DFT results

compound & space group & case & observed & theory & remark & result \\
\hline
monoclinic Nb$_{6}$C$_{5}$ & - & uniaxially strained by +1.2% along [100] & - & PBE & - & near-Fermi-level density of states (DOS, window half-width ≈ 0.4 eV) 0.356 states/eV per atom; E(ε) − E(0) 1.817 meV/atom; σ (uniaxial, tension positive) 4.336 GPa \\
Nb3AsP2 & Cm & -1% biaxial strain in the (010) plane & - & PBEsol & doubtful: the average over energy may be far from the value at the Fermi level itself, and can even change the other way & near-Fermi-level density of states (DOS, window half-width ≈ 0.4 eV) 0.268 states/eV per atom \\
MnTe & Cmcm & - & MnTe (NiAs type, P63/mmc): ordered moment 5 μB (for Mn) & WC & - & near-Fermi-level density of states (DOS, window half-width ≈ 0.4 eV) 0.656 states/eV per atom; maximum site-projected spin moment 3.535 μB \\
Sn$_{4}$TiS$_{2}$Se$_{8}$ & #164 & pressurized to 6 GPa & - & PBE+D3(BJ) & - & near-Fermi-level density of states (DOS, window half-width ≈ 0.4 eV) 0.177 states/eV per atom \\
NiIr & #166 & - & - & LDA & doubtful: the average over energy may be far from the value at the Fermi level itself, and can even change the other way & near-Fermi-level density of states (DOS, window half-width ≈ 0.4 eV) 1.617 states/eV per atom \\
Mo$_{3}$VS$_{7}$Se & #8 & pressurized to 4 GPa & - & GFN1-xTB (tight binding) & - & near-Fermi-level density of states (DOS, window half-width ≈ 0.4 eV) 0.404 states/eV per atom \\
Zr2Ti4NbN7 & R-3m & at 3 GPa & - & rSCAN & - & near-Fermi-level density of states (DOS, window half-width ≈ 0.4 eV) 0.388 states/eV per atom \\
In$_{2}$AlP$_{3}$ & #164 & - & - & PBE & - & near-Fermi-level density of states (DOS, window half-width ≈ 0.4 eV) 0.401 states/eV per atom \\
Ti12Zn2TlSn & P-6m2 & - & - & PBEsol & - & near-Fermi-level density of states (DOS, window half-width ≈ 0.4 eV) 1.169 states/eV per atom \\
TiMo$_{3}$S$_{8}$ & #187 & -1% (0001) biaxial strain & - & r²SCAN+D3(BJ) & doubtful: the average over energy may be far from the value at the Fermi level itself, and can even change the other way & near-Fermi-level density of states (DOS, window half-width ≈ 0.4 eV) 0.112 states/eV per atom \\
alpha-Ta5Si3 & I4/mcm & +1% biaxial strain in the (110) plane & - & r2SCAN & - & near-Fermi-level density of states (DOS, window half-width ≈ 0.4 eV) 0.346 states/eV per atom; E(ε) − E(0) 4.225 meV/atom; mean in-plane stress (negative in compression) 4.239 GPa \\
Au2PdIn3Sn6 & Cm & - & - & PBE & - & near-Fermi-level density of states (DOS, window half-width ≈ 0.4 eV) 0.420 states/eV per atom \\
NbW$_{3}$S$_{7}$Se & #156 & - & - & GFN1-xTB (tight binding) & - & near-Fermi-level density of states (DOS, window half-width ≈ 0.4 eV) 0.251 states/eV per atom \\
Co3Ni2Si10 & C2/m & - & - & LDA & - & near-Fermi-level density of states (DOS, window half-width ≈ 0.4 eV) 0.214 states/eV per atom \\
hexagonal Mg$_{2}$Ni & #180 & -3% strain along the [0001] axis, no transverse cell relaxation & - & LDA & - & near-Fermi-level density of states (DOS, window half-width ≈ 0.4 eV) 0.428 states/eV per atom; E(ε) − E(0) 7.116 meV/atom; σ (uniaxial, tension positive) -4.806 GPa \\
LiIr6P4 & P-6m2 & on the lattice of LiCo6P4 & - & r2SCAN & - & near-Fermi-level density of states (DOS, window half-width ≈ 0.4 eV) 0.260 states/eV per atom \\
Ni$_{6}$AuCu$_{2}$Sn$_{3}$ & #71 & under biaxial strain of +2% in the (100) plane, other dimensions fixed & - & PBEsol & - & near-Fermi-level density of states (DOS, window half-width ≈ 0.4 eV) 0.566 states/eV per atom; E(ε) − E(0) 11.69 meV/atom; mean in-plane stress (negative in compression) 6.766 GPa \\
Hf$_{2}$Ti$_{3}$Mo$_{3}$N$_{8}$ & #6 & pressurized to 15 GPa & - & PBE & - & near-Fermi-level density of states (DOS, window half-width ≈ 0.4 eV) 0.374 states/eV per atom \\
HfSi$_{6}$C$_{4}$Ge$_{3}$ & #160 & - & - & PBE & - & near-Fermi-level density of states (DOS, window half-width ≈ 0.4 eV) 0.252 states/eV per atom \\
Pd$_{4}$Cu$_{5}$Sn$_{3}$ & #156 & - & - & r2SCAN & - & near-Fermi-level density of states (DOS, window half-width ≈ 0.4 eV) 0.322 states/eV per atom \\
Hf$_{3}$Zr$_{5}$N$_{8}$ & #187 & 12% unlike-species pairs, P-6m2 ordering & - & r2SCAN & - & near-Fermi-level density of states (DOS, window half-width ≈ 0.4 eV) 0.247 states/eV per atom; energy relative to the P3m1 ordering 0.896 meV/atom \\
TaNbP$_{2}$ & #8 & - & - & PBE & - & near-Fermi-level density of states (DOS, window half-width ≈ 0.4 eV) 0.517 states/eV per atom \\
NbMo$_{3}$S$_{8}$ & #44 & uniaxially strained by -1.6% along [100] & - & LDA & doubtful & near-Fermi-level density of states (DOS, window half-width ≈ 0.4 eV) 0.242 states/eV per atom \\
ScBN2 & P-6m2 & - & - & r²SCAN+rVV10 & - & near-Fermi-level density of states (DOS, window half-width ≈ 0.4 eV) 0.249 states/eV per atom \\